Simulation summary

Crystal & Space group & Case & Method & Remark & Result \\
\hline
ScAl7N8 & Cm & Na on Al's site, an ordered alloy, on the 2a site with 4 N neighbours at a mean 1.91 Å & HSE06 & this charge state isn't settled & distance from the Na atom to its nearest neighbour, N (charge +4) 2.21 Å; displacement of the Na atom from the lattice site (charge +4) 2.03 Å; distance from the Na atom to its nearest neighbour, N (charge -1) 2.18 Å; displacement of the Na atom from the lattice site (charge -1) 0.08 Å; distance from the Na atom to its nearest neighbour, N (charge -2) 2.19 Å; displacement of the Na atom from the lattice site (charge -2) 0.05 Å \\
Al7BN8 & Cm & interstitial Na, an ordered alloy & r²SCAN & - & distance from the Na atom to its nearest neighbour, N (charge +1) 2.02 Å; distance from the Na atom to its nearest neighbour, B (charge 0) 2.00 Å \\
Si2CN4 & Aea2 & interstitial Na & DD-RSH-CAM & this charge state isn't settled & distance from the Na atom to its nearest neighbour, N (charge -1) 2.30 Å \\